underdense amorphous InGaZnO4 of density 4.75 g/cm³, In atom (with a share of the trapped electrons; neighbours O at 2.17, 2.20 and 2.20 Å; nearest metal Zn at 2.54 Å; 2.87 Å from the defect) at an O vacancy (charge 0; the missing O was bonded to 2 In, 1 Ga and 1 Zn; nearest metals Ga at 2.0 Å, Zn at 2.5 Å, In at 2.6 Å, In at 2.9 Å and Zn at 3.3 Å) by HSE06 on r2SCAN geometries (remark: such values missed their lab check, which had only other elements; a learned potential made the glass) -> quadrupole coupling C_Q of ¹¹⁵In -317 MHz, field-gradient asymmetry η 0.74